Simulation summary

1. bixbyite In2O3, Ge_In-Mg_In, charge +1, spin 1/2, on the In site with 6 O at a mean 2.18 Å and the In site with 6 O at a mean 2.19 Å, about C1 symmetry, nucleus: In with 5 O at 2.09 to 2.19 Å, 2.6 Å from the atom with the most spin: r2SCAN on HSE06 geometries (remark: a lower, rearranged state exists) quadrupole coupling eQVzz/h of ¹¹⁵In -129 MHz, net spin on the atom (in its Voronoi cell) -0.004 electrons